DFT results

[r2SCAN] monoclinic V₆Mo₃Ru (P2₁/m, No. 11): resistivity times mean free path along worst axis = 10.6 ×10⁻¹⁶ Ω m²
[r2SCAN] tetragonal Mg₄RhZn (I4/mcm, No. 140): resistivity times mean free path along worst axis = 12.6 ×10⁻¹⁶ Ω m²
[r2SCAN] tetragonal La₅Mg₄Ga (P4/mmm, No. 123): resistivity times mean free path along worst axis = 68.7 ×10⁻¹⁶ Ω m², spin polarisation of current = -11 %
[r2SCAN] Pd3AuGa4 (R3): resistivity times mean free path along worst axis = 19.7 ×10⁻¹⁶ Ω m²
[r2SCAN+rVV10] Y4Rh3Bi8 (P-4m2): resistivity times mean free path along worst axis = 91.4 ×10⁻¹⁶ Ω m², spin polarisation of current = 12 %
[r2SCAN] tetragonal CaTi₄Ir₅ (P4/mmm, No. 123): resistivity times mean free path along worst axis = 15.6 ×10⁻¹⁶ Ω m²
[r2SCAN] SrRhCu (C2/m): resistivity times mean free path along worst axis = 59.3 ×10⁻¹⁶ Ω m², spin polarisation of current = -2 %
[r2SCAN] monoclinic La₂AuGa₂ (C2/m, No. 12): resistivity times mean free path along worst axis = 43.7 ×10⁻¹⁶ Ω m²
[r2SCAN] orthorhombic Pt₆Cu₅Au (Immm, No. 71): resistivity times mean free path along worst axis = 9.94 ×10⁻¹⁶ Ω m²
[r2SCAN] trigonal PdCrIrO₆ (P3̄1c, No. 163): resistivity times mean free path along worst axis = 79.2 ×10⁻¹⁶ Ω m², spin polarisation of current = 100 %
[r2SCAN+rVV10] hexagonal Sc₂SbTe (P6₃/mmc, No. 194): resistivity times mean free path along worst axis = 42.2 ×10⁻¹⁶ Ω m²
[r2SCAN] Mg6Pt2Au (Immm): resistivity times mean free path along worst axis = 14.3 ×10⁻¹⁶ Ω m²